At the GGA-PBEsol level, TiSi2O6 (No. 5) (+3.6% shear strain between [001] and [010]) (remark: doubtful) shows an electron effective mass of 5.92 electron masses.

At the HSE06 level, Al2GaP3 (No. 9) (-2% uniaxial strain along [100]) shows an electron effective mass of 0.33 electron masses.

At the SCAN+rVV10 level, MgBaAsH (No. 129) shows an electron effective mass of 0.59 electron masses.

At the mBEEF level, GaKS2 (No. 5) shows an electron effective mass of 0.39 electron masses.

At the rVV10 level, C10H18Br2N4S2Sn (No. 2) (+2.4% uniaxial strain along [010], other dimensions held) (remark: doubtful: the cells may differ in a second way, such as a distortion that only some of them made, so their differences needn't come from the stated change) shows an electron effective mass of 3.54 electron masses.

According to LDA, a nanosheet of Sn2HfS6 has an electron effective mass of 0.59 electron masses.

According to mBJ, In2AlAs3 (Imm2) has an electron effective mass of 0.09 electron masses.

According to GGA-PBEsol, TeSe3O (P1) (+3% uniaxial strain along [010]) (remark: doubtful) has an electron effective mass of 0.70 electron masses.